formula, system, theory, remark, highest Cl Hirshfeld spin population, "Hirshfeld ligand spin population, NiPr2"
gaseous WCl5(NiPr2)⁺, "doublet, cation of: pentachloro(diisopropylamido)tungsten", ωB97X-D3(BJ), the ion is at best metastable, 0.03, 0.93